DFT results

| formula | space group | case | method | remark | result |
|---|---|---|---|---|---|
| trigonal TlCdSbCl$_{6}$ | P312 | neutral H in an interstitial position, 27-atom cell | HSE | - | theoretical energy separation between the highest filled and lowest empty states 2.005 eV; total spin moment per cell 1 μ_B; maximum local spin moment 0.595 μ_B |
| orthorhombic Ca$_{4}$AuSnN$_{2}$ | Amm2 | - | r²SCAN | - | heat of formation -0.88 eV atom⁻¹ |
| TiTa2Nb2 | C2/m | - | r²SCAN | - | heat of formation 0.02 eV atom⁻¹ |
| tetragonal Cs$_{2}$HfBrI$_{5}$ | I4mm | Te-on-Br substitution, 1 in 4 | r2SCAN+rVV10 | doubtful: it includes the strain energy of another functional's geometry | ΔE$_{sub}$ 2.98 eV |